## LaAu2 (space group Imma)
r2SCAN+rVV10 results
formation energy: -0.86 eV per atom

## Lu-Rh compound Lu5Rh3 (space group P63/mcm)
DFT (PBE) results
formation energy: -0.74 eV per atom

## Nb2WO6(SeO4)2 (space group C2)
HSE06+D3 results
formation energy: -1.57 eV per atom

## calcium thorium germanide CaThGe3 (space group Pmmn)
r2SCAN meta-GGA results
formation energy: -0.68 eV per atom

## rhodium telluride Rh3Te (space group I4/mmm)
r2SCAN meta-GGA results
formation energy: -0.14 eV per atom

## CsHf3H4Te2 (space group P4/mmm)
r2SCAN+rVV10 results
formation energy: -0.59 eV per atom

## scandium rhodium boride ScRh3B (space group Pm-3m)
r2SCAN meta-GGA results
formation energy: -0.80 eV per atom

## Zr2CBr2 (space group R-3m)
rev-vdW-DF2 results
formation energy: -1.34 eV per atom

## KAlPH (space group P3m1)
r2SCAN+rVV10 results
formation energy: -0.62 eV per atom

## TlInBr4Cl2 (space group C2/m)
r2SCAN+rVV10 results
formation energy: -0.94 eV per atom

## TlSe-type thallium indium ditelluride
r2SCAN+rVV10 results
formation energy: -0.48 eV per atom

## TmYBC2 (space group I4mm)
r2SCAN meta-GGA results
formation energy: -0.62 eV per atom

## Li2Al2TeO7 (space group R32)
r2SCAN+rVV10 results
formation energy: -2.15 eV per atom

## yttrium niobium silicide Y3Nb2Si3 (space group P63/mcm)
DFT (PBE) results
formation energy: -0.64 eV per atom

## Ac2AsTe (space group R-3m)
DFT (PBEsol) results
formation energy: -1.56 eV per atom

## cadmium aluminum chloride CdAlCl4 (space group P-1)
HSE06+D3 results
formation energy: -1.47 eV per atom